formula	case	theory	remark	result
pristine Mo(110) slab	gain peak (mostly the C-H stretch of CH3 bonded to C; the higher in wavenumber of 2 such) in the infrared difference spectrum (after less before, reacting groups only, field normal to the surface, 20 cm-1 line width) of the step SiH3(NiPr2) → SiH3* + NiPr2*, 1.1 nm² cell	r²SCAN+rVV10	such values missed their lab check in r2SCAN+rVV10; the product may have lower forms	harmonic wavenumber 3059 cm-1
inward diffusion of B at the Al/Ru-terminated RuAl(110) surface	1.3 B atoms/nm², from its most stable site up to 2.15 Å deep to that 2.15 to 4.3 Å deep	r²SCAN+rVV10 + harmonic transition-state theory on rescaled rev-vdW-DF2 geometries and vibrations	not checked against measurements; the slab may have a lower magnetic state	log10 of the rate constant in s⁻¹ (200 °C) -2.3; log10 of the rate constant in s⁻¹ (300 °C) 0.4; log10 of the rate constant in s⁻¹ (400 °C) 2.3
the reactant complex of the gas-phase abstraction Ir(cod)Cp + H → Ir(cyclo[CH2CH2CHCHCH2CHCHCH])Cp + H2	doublet; cod: 1,5-cyclooctadiene	ωB97X-D3(BJ)	-	C-H distance (bond that the reaction breaks) 1.10 Å; C-H Mayer bond order (bond that the reaction breaks) 0.94; H-H distance (bond that the reaction forms) 2.13 Å; H-H Mayer bond order (bond that the reaction forms) 0.00
bare tetragonal SrTiO3(001), SrO-ended	etch step CH2F2(g) → CH2F (on 1 O and 1 Sr) + F (on 2 Sr), with the surface's Ti-O and Sr-O parted (CH2F2 breaking its C-F bond), 1.21 nm² cell	HSE06-D3(BJ)//r²SCAN+rVV10	not checked against measurements	activation barrier (from the adsorbed state) 2.16 eV; transition-state energy (relative to the separated reactants) 1.63 eV; reverse barrier 3.96 eV
reaction CuH* → Cu* + H* on Al/Cu-terminated η2-CuAl(001) (axes b < c < a)	-	rev-vdW-DF2	-	Cu-H distance in the transition state (breaking bond) 2.65 Å; magnitude of the transition state's imaginary frequency (rigid slab) 384 cm-1; net Bader charge on the adsorbate in the transition state -1.04 e; zero-point correction to the forward barrier -0.06 eV
zircon-type HfSiO₄	vanadium dopant on a hafnium site, net spin 0 μB at charge +1 and 1 μB at charge 0	HSE06	such values missed their lab check	relaxation energy (charge +1, from the geometry of charge 0) 0.81 eV; Huang Rhys factor (charge +1, from the geometry of charge 0) 16; effective phonon energy (charge +1, along the +1/0 configuration coordinate) 39 meV; relaxation energy (charge 0, from the geometry of charge +1) 0.87 eV; Huang Rhys factor (charge 0, from the geometry of charge +1) 17; effective phonon energy (charge 0, along the +1/0 configuration coordinate) 40 meV
hydroxylated α-cristobalite SiO₂(101) with 4.9 single silanols per nm²	reaction O-AlMe2* + O3 → O-AlMe(OOOMe)* (oxidant's insertion; following O-H* + AlMe3 → O-AlMe2* + CH4; the grafted Al is bonded to one O and one OH of the surface), 1.63 nm² cell	ωB97M-V//r²SCAN+rVV10	not checked against measurements; a barrierless path may exist; a lower path may exist; one determinant describes ozone poorly	transition-state energy (relative to the separated reactants) -0.60 eV; reverse barrier 2.86 eV
transition state for B penetration into the Al-terminated NiAl(100) surface	1.5 B atoms/nm², between its most stable site on the surface and that up to 2.15 Å deep	rev-vdW-DF2	the saddle leads to a state with a displaced host atom	vibrational frequency of B in the fixed host (lower of two modes across the path) 405 cm⁻¹; vibrational frequency of B in the fixed host (higher of two modes across the path) 678 cm⁻¹
amorphous In-Ga-O with In:Ga = 1:1	O atom (bonded to 1 In and 2 Ga at 1.83 to 2.20 Å), defect-free, quenched sample 5	LAK on r²SCAN geometries	such values missed their lab check; a learned potential made the glass	quadrupole coupling C_Q of ¹⁷O 4.56 MHz
gas-phase conversion of Ta(CH₃)₃Cl₂ to Ta(CH₃CH₂O)(CH₃)₃Cl via protonolysis by CH₃CH₂OH with release of HCl	-	transition-state theory with Eckart tunneling on PW6B95-D3(BJ)//ωB97X-D3(BJ)	the same calculation in ωB97M-V missed its lab check on rates	log10 of the rate constant in cm³ molecule⁻¹ s⁻¹ (100 °C, high-pressure limit) -18.0; log10 of the rate constant in cm³ molecule⁻¹ s⁻¹ (200 °C, high-pressure limit) -17.3; log10 of the rate constant in cm³ molecule⁻¹ s⁻¹ (300 °C, high-pressure limit) -16.9; log10 of the rate constant in cm³ molecule⁻¹ s⁻¹ (400 °C, high-pressure limit) -16.5
gas-phase abstraction Cu(P(CH3)3)(acac) + Cl → Cu(CH3C(O)CHC(CH2)O)(P(CH3)3) + HCl	acac: acetylacetonate	transition-state theory with Eckart tunneling on ωB97M-V//ωB97X-D3(BJ)	not checked against measurements; overstated, as the saddle lies below the reactants; the pair may be trapped as a complex	log10 of the reaction probability per collision (100 °C, high-pressure limit) -0.7; log10 of the reaction probability per collision (200 °C, high-pressure limit) -1.1; log10 of the reaction probability per collision (300 °C, high-pressure limit) -1.3; log10 of the reaction probability per collision (400 °C, high-pressure limit) -1.5
amorphous In-Zn-O with In:Zn = 5:1	O atom (neighbours In at 2.06 Å (which has 5 O), In at 2.10 Å (5 O), In at 2.15 Å (6 O)), defect-free, quenched sample 3	HSE06 ΔSCF on r²SCAN geometries	not checked against measurements; a learned potential made the glass	core-level O 1s binding-energy shift (relative to its element's mean in the defect-free film) -0.09 eV